{"compound": "ZrBaO3", "space_group": "#140", "system": "substitutional Ga on the Zr site (Ga_Zr), 1 in 6", "method": "DD-RSH-CAM", "calculated gap between filled and empty levels [eV]": 0.000, "largest spin moment on one atom [μB]": 0.160}
{"compound": "Al5Co4Mn", "space_group": "#123", "method": "DFT-HSE06", "calculated band gap [eV]": 0.0}
{"compound": "SnPd2", "space_group": "#189", "system": "substitutional Pb on the Sn site (Pb_Sn) (11-fold site), 16.7% Pb", "method": "DFT-PBEsol", "density of states within about 0.4 eV of the Fermi level [states/eV per atom]": 0.301}
{"compound": "In3Ti3Sc", "space_group": "#176", "method": "MACE-MPA-0 (machine-learned potential)", "remark": "without LO-TO splitting", "highest zone-center phonon [cm-1]": 183}
{"compound": "Ga2AgAu2Sc(11-20) surface", "space_group": "#164", "system": "6.7 Å film", "method": "DFT-r2SCAN", "surface energy [J/m2]": 1.1}
{"compound": "Cu3Y2Si", "space_group": "#25", "method": "r2SCAN+SOC", "density of states within about 0.4 eV of the Fermi level [states/eV per atom]": 0.560}
{"compound": "Pd7V5(100) surface", "space_group": "#12", "system": "12.2 Å film", "method": "optB88-vdW", "density of states within about 0.2 eV of the Fermi level [states/eV per atom]": 1.155}
{"compound": "In4Au3Sb2", "space_group": "#71", "method": "r2SCAN+SOC", "remark": "doubtful", "density of states within about 0.2 eV of the Fermi level [states/eV per atom]": 0.271}
{"compound": "CoCuAl2", "space_group": "Fm-3m", "method": "BEEF-vdW", "density of states within about 0.4 eV of the Fermi level [states/eV per atom]": 0.544}
{"compound": "Ga4Se3S", "space_group": "#12", "system": "nanosheet, 3 layers", "method": "HSE06+D3(BJ)", "calculated band gap [eV]": 2.3}
{"compound": "TiCoO3(0001) surface", "space_group": "#148", "system": "4.6 Å film", "method": "DFT-PBEsol", "magnetic moment [μB/atom]": 0.6}
{"compound": "LaScTiIr2", "space_group": "I-4m2", "system": "(100) surface, 6.4 Å film", "method": "optB86b-vdW", "work function [eV]": 3.7}
{"compound": "MgRb2HF3(100) surface", "space_group": "#71", "system": "4.0 Å film", "method": "DFT-PBEsol", "ionization potential [eV]": 4.4}
{"compound": "ZrTeS4", "space_group": "#10", "method": "EV93", "remark": "doubtful", "electron effective mass [m_e]": 0.72}
{"compound": "Cu2ScSi(001) surface", "space_group": "#63", "system": "9.5 Å film", "method": "BEEF-vdW", "density of states within about 0.2 eV of the Fermi level [states/eV per atom]": 0.290}
{"compound": "Ti2WNi", "space_group": "Fm-3m", "system": "Hf substituting for Ti, 1 in 16", "method": "DFT-HSE06", "density of states within about 0.4 eV of the Fermi level [states/eV per atom]": 0.410}